Task: estimate the r²SCAN+rVV10 result for Ba impurity replacing Hf at the 180° DW on (010) in the polar o-phase (Pca2_1) of Hf₀.₅Zr₀.₅O₂ (Pbca-like DW, reversed tetragonal mode, in-register polar layers, c-layered cations, q = -2, defect at nonpolar parent position (0, 0, 0), ADW = 53 Å² per defect).
Answer: shortest bond of Ba (at its best place at the wall) 2.36 Å, Bader charge of Ba (at its best place at the wall) 1.53 e, shortest bond of Ba (in its preferred domain) 2.34 Å and Bader charge of Ba (in its preferred domain) 1.53 e